## tetragonal AlKO2 (space group I-42d, no. 122), neutral Al monovacancy (V_Al), Al-rich
r²SCAN+rVV10 results
formation enthalpy: 13.29 eV

## monoclinic Hf6ScN (space group C2/c, no. 15)
DFT (r2SCAN) results
specific surface energy of the easiest face in its most favourable termination: 1.73 J/m²

## HgZnTe2 (space group I-42d)
hybrid DFT (HSE06) results
computed minimum direct energy gap: 1.05 eV
computed band gap with SOC: 0.75 eV

## rhombohedral K2SrSe2O8 (space group R-3m, no. 166), (0001) surface plane, against: water
r²SCAN+rVV10 results
remark: the crystal distorts in a learned potential
ionization potential (semilocal DFT): 5.63 eV
electron affinity Eea calculated with a semilocal XC functional: 0.88 eV